Calculated properties

Zr7C3N4 (space group C2/m, monoclinic), S_N (site 1 of 2), 1-in-12 replacement by LDA -> average DOS within approximately ±0.4 eV of the Fermi level 0.268 states/eV per atom
Sr3Mn2O7 (space group I4/mmm), neutral Sr vacancy (12-fold site), 48-atom cell by PBEsol (remark: not the ground state) -> average DOS within approximately ±0.4 eV of the Fermi level 0.479 states/eV per atom, degree of spin polarisation around E_F 83.53 %, total magnetization of the cell 22 μ_B, largest local magnetic moment (spin contribution) 2.256 μ_B
TiNiAg (space group I4mm, tetragonal), Al_Ni, 1-in-9 replacement by r2SCAN+rVV10 -> average DOS within approximately ±0.4 eV of the Fermi level 0.528 states/eV per atom
SrMg5 (space group P6/mmm, hexagonal) by PBEsol -> average DOS within approximately ±0.4 eV of the Fermi level 0.592 states/eV per atom
Nb5Si3 (pentaniobium trisilicide) (space group Fmmm, orthorhombic), Zn_Nb (site 3 of 3), 1-in-20 replacement by MS-PBEl -> average DOS within approximately ±0.4 eV of the Fermi level 0.382 states/eV per atom
Ba2Au4Sn3Sb (space group C222) by r2SCAN -> average DOS within approximately ±0.4 eV of the Fermi level 0.439 states/eV per atom
TaW2MoSe8 (space group P-6m2, hexagonal), V_Se (q = 0) (site 2 of 4), 36-site supercell by r2SCAN+rVV10 -> average DOS within approximately ±0.4 eV of the Fermi level 0.214 states/eV per atom
Ti2WCu4Al (space group P21/m, monoclinic) by r2SCAN+D3(BJ) -> average DOS within approximately ±0.4 eV of the Fermi level 0.609 states/eV per atom
Nb14WRh (space group Cmmm, orthorhombic), V_Nb (q = 0) (site 4 of 6), 32-site supercell by PBEsol -> average DOS within approximately ±0.4 eV of the Fermi level 1.107 states/eV per atom
ZrTaCo4 (space group F-43m, cubic), Ir_Co, 1-in-16 replacement by HSE06 -> average DOS within approximately ±0.4 eV of the Fermi level 0.531 states/eV per atom, degree of spin polarisation around E_F 36.22 %, total magnetization of the cell 21.45 μ_B, largest local magnetic moment (spin contribution) 1.875 μ_B
L12 ZrRh3 (space group Pm-3m), Hf substituting for Zr, 1 in 8 by AM05 -> average DOS within approximately ±0.4 eV of the Fermi level 0.948 states/eV per atom
BaHg2 (space group Imma, orthorhombic) by MS1 -> average DOS within approximately ±0.4 eV of the Fermi level 0.702 states/eV per atom
TaW6Al (space group P4/mmm), Ge substituting for Al, 1 in 4 by PBEsol -> average DOS within approximately ±0.4 eV of the Fermi level 0.680 states/eV per atom
Y2NiGe6 (space group Pm) by r2SCAN -> average DOS within approximately ±0.4 eV of the Fermi level 0.254 states/eV per atom
Ti2Mo6CN3 (space group C2, monoclinic), O_N (next to 6 Mo), 1-in-9 replacement by HSE06 -> average DOS within approximately ±0.4 eV of the Fermi level 0.360 states/eV per atom
Ta13Mo3 (space group Amm2, orthorhombic), V_Ta (q = 0) (site 5 of 7), 32-site supercell by AM05 -> average DOS within approximately ±0.4 eV of the Fermi level 1.098 states/eV per atom
Ti3Ni2Si4 (space group C2/m) by r2SCAN -> average DOS within approximately ±0.4 eV of the Fermi level 0.489 states/eV per atom
Pd5Au2Ag (space group Pbam), neutral Pd vacancy (site 3 of 3), 32-atom cell by HSE06 -> average DOS within approximately ±0.4 eV of the Fermi level 0.611 states/eV per atom
TaCrMo4C4 (space group P2/m) by PBEsol -> average DOS within approximately ±0.4 eV of the Fermi level 0.623 states/eV per atom, degree of spin polarisation around E_F 13.59 %, Voigt–Reuss–Hill shear modulus 123.9 GPa, isotropic Young's modulus in the Voigt–Reuss–Hill (VRH) scheme 325.9 GPa, Γ-point frequency of the computational cell's topmost phonon branch 743.5 cm⁻¹, largest local magnetic moment (spin contribution) 1.126 μ_B
V2PdCu (space group P4/mmm, tetragonal), Vac_V (q = 0), 32-site supercell by PBEsol -> average DOS within approximately ±0.4 eV of the Fermi level 1.008 states/eV per atom
Sc2CoSi2 (space group C2/m, monoclinic), V_Sc (q = 0) (6-fold site), 30-site supercell by GAM -> average DOS within approximately ±0.4 eV of the Fermi level 0.656 states/eV per atom
SrZnSi (space group P63/mmc), neutral Sr vacancy, 24-atom cell by HSE06 -> average DOS within approximately ±0.4 eV of the Fermi level 0.310 states/eV per atom
Hf5Zr2C3N4 (space group Cm), Bi substituting for Zr (next to 3 C and 3 N), 1 in 6 by r2SCAN+D3(BJ) -> average DOS within approximately ±0.4 eV of the Fermi level 0.219 states/eV per atom
UFe8Al4 (space group I4/mmm, tetragonal) by OFR2 (remark: doubtful) -> average DOS within approximately ±0.4 eV of the Fermi level 0.950 states/eV per atom, degree of spin polarisation around E_F -21.41 %, largest local magnetic moment (spin contribution) 2.069 μ_B
Pd6AgSb (space group P4/mmm), neutral Ag vacancy, 32-atom cell by r2SCAN -> average DOS within approximately ±0.4 eV of the Fermi level 0.783 states/eV per atom
SrRh2O6 (space group P-31m, trigonal), V_O (q = 0), 27-site supercell by PBEsol -> average DOS within approximately ±0.4 eV of the Fermi level 0.727 states/eV per atom, total magnetization of the cell 0.000 μ_B, largest local magnetic moment (spin contribution) 0.000 μ_B
Cu3PS4 (copper thiophosphate) (space group P-43m, cubic), P_Cu (q = 0), 32-site supercell by BEEF-vdW -> average DOS within approximately ±0.4 eV of the Fermi level 0.118 states/eV per atom
Cu3AsS4 (space group Pmn21, orthorhombic), N_S (site 2 of 3), 1-in-16 replacement by PBEsol -> average DOS within approximately ±0.4 eV of the Fermi level 0.311 states/eV per atom
In3Se4 (space group R-3m, rhombohedral) by vdW-DF-C09 (remark: doubtful) -> average DOS within approximately ±0.4 eV of the Fermi level 0.224 states/eV per atom
Ta7NbN4 (space group P3m1, trigonal), C_N (site 4 of 4), 1-in-16 replacement by r2SCAN -> average DOS within approximately ±0.4 eV of the Fermi level 0.413 states/eV per atom
MoIr3 (space group P63/mmc), Zr substituting for Ir, 8.33% Zr by r2SCAN -> average DOS within approximately ±0.4 eV of the Fermi level 0.655 states/eV per atom
C15 NbCr2 (space group Fd-3m) by MS1 -> average DOS within approximately ±0.4 eV of the Fermi level 0.999 states/eV per atom